When cubic Hf6Pd7Ga16 (space group Fm-3m) is calculated with r²SCAN, the ρ is 10.34 g/cc, the energy above the lowest-energy combination of other phases is 52 meV/atom, the cohesive energy is 4.43 eV atom⁻¹ and the density of states at the Fermi level is 0.16 per eV per atom.
When monoclinic Hf2Ti2N3 (space group C2/m) is calculated with r²SCAN, the ρ is 9.78 g/cc, the energy above the lowest-energy combination of other phases is 0 meV/atom, the cohesive energy is 6.95 eV atom⁻¹ and the density of states at the Fermi level is 0.42 per eV per atom.
We ran r²SCAN on triclinic La15InSi24O72 (space group P1) and found that its ρ is 4.16 g/cc, its energy above the lowest-energy combination of other phases is 46 meV/atom and its cohesive energy is 6.67 eV atom⁻¹.
We ran r²SCAN on orthorhombic TlAc3O6 (space group Cmc21) and found that its ρ is 8.88 g/cc, its energy above the lowest-energy combination of other phases is -23 meV/atom and its cohesive energy is 5.89 eV atom⁻¹.